Within r²SCAN with a full core hole, an O atom (of a hydroxyl; neighbours In at 2.20 Å (which has 6 O), In at 2.21 Å (5 O); H at 1.002 Å; 1.0 Å from the defect) at interstitial H (charge +1; as a hydroxyl; nearest metals In at 2.4 Å, In at 2.6 Å, Ga at 3.0 Å, In at 3.1 Å and In at 3.3 Å) in amorphous In-Ga-Zn oxide (In:Ga:Zn = 3:2:1) (1 eV broadening, energy scale calibrated to ZnO's measured peak) (remark: such values missed their lab check; a learned potential made the glass) is found to have an onset of the O K-edge absorption (where the cross-section reaches 0.25 Mb) of 532.47 eV, a centroid of the O K-edge absorption (over 528 to 548 eV) of 539.26 eV, a peak energy of the O K-edge absorption (1st of 3 peaks) of 533.8 eV, a peak energy of the O K-edge absorption (2nd of 3 peaks) of 537.3 eV and a peak energy of the O K-edge absorption (3rd of 3 peaks) of 539.5 eV.